compound  case  functional  remark  upward displacement of the Cu atom at 126.94 fs [Å]  upward displacement of the Cu atom at 162.9 fs [Å]
initially bare Cu(111), then modified (added F: 4.6 per nm²)  recoil ejection of Cu from the surface, kick along the outward normal to the Cu atom, which has 9 Cu-Cu and 1 Cu-F bonds to the surface and lies 1.45 Å below the highest atom, 0.66 nm² cell at 0 K, one trajectory after a recoil of 5.57 eV  r2SCAN molecular dynamics  may be off, as the trajectory didn't conserve energy well  3.50  4.02